Computed values

formula; symmetry; system; method; result
NaAlAsH; P6₃mc; under an applied pressure of 12 GPa; PET-MAD-S 1.6 (machine-learned potential); lowest optical phonon at the zone centre (negative if imaginary) 96.71 cm⁻¹
CuNiP; P4/nmm; -; HSE06; calculated band gap 0.00 eV
YIr₄In; F4̄3m; -; HSE06; lowest optical phonon at the zone centre (negative if imaginary) -94.49 cm⁻¹
RbPtH₂; Cmcm; -; PET-MAD-S 1.6 (machine-learned potential); lowest optical phonon at the zone centre (negative if imaginary) 51.85 cm⁻¹